formula, symmetry, theory, result
Cu4MnTe2Se2, C2, DFT (r2SCAN), mean distance from Se to its 5 nearest neighbours 2.442 Å; mean distance from Te to its 5 nearest neighbours 2.599 Å
Pb4CdSe2Te3, Cm, DFT (r2SCAN), mean distance from Se to its 5 nearest neighbours 3.059 Å